Simulation summary

| formula | space group | system | functional | remark | result |
|---|---|---|---|---|---|
| ZnCdSSe | R3m | - | Stillinger-Weber (force field) | - | lowest optical-branch frequency at the BZ center (negative for an imaginary mode) 58.16 cm^-1 |
| CsCl-type MgAu | - | biaxially strained by +2.25% in the (001) plane, cell otherwise fixed | r2SCAN meta-GGA | - | lowest optical-branch frequency at the BZ center (negative for an imaginary mode) 176.9 cm^-1 |
| GaCuPtIr | F$\bar{4}$3m | - | PET-OMAD-S (machine-learned potential) | - | lowest optical-branch frequency at the BZ center (negative for an imaginary mode) 128.0 cm^-1 |
| Co$_2$CaSiSb | I4mm | -1.2% biaxial strain parallel to (001) | r2SCAN meta-GGA | - | lowest optical-branch frequency at the BZ center (negative for an imaginary mode) 157.8 cm^-1 |
| Ni$_4$PtZr | F$\bar{4}$3m | - | HSE06 hybrid DFT | - | lowest optical-branch frequency at the BZ center (negative for an imaginary mode) 124.8 cm^-1 |
| AlPtIrMn | F$\bar{4}$3m | - | GGA-PBEsol | - | lowest optical-branch frequency at the BZ center (negative for an imaginary mode) 124.1 cm^-1 |
| Zn$_2$SSe | P$\bar{4}$m2 | +2.4% biaxial strain parallel to (001) | GGA-PBEsol | doubtful: two programs disagree under PBEsol | lowest optical-branch frequency at the BZ center (negative for an imaginary mode) 63.23 cm^-1 |
| CdZn$_2$Se$_2$Te | Cmc2$_1$ | - | r²SCAN+D4 | - | lowest optical-branch frequency at the BZ center (negative for an imaginary mode) 39.98 cm^-1; one-third of the trace of the high-frequency dielectric tensor 6.828; isotropically averaged refractive index n(λ → ∞) 2.613 |